DFT results

Compound  Space group  Theory  Remark  ΔE_mix vs. P4/mmm NiCu6Zn and P4/mmm NiAg6Zn [meV per atom]
NiCu4Ag2Zn  P4/mmm  mBEEF  doubtful: it includes the strain energy of another functional's geometry  58.35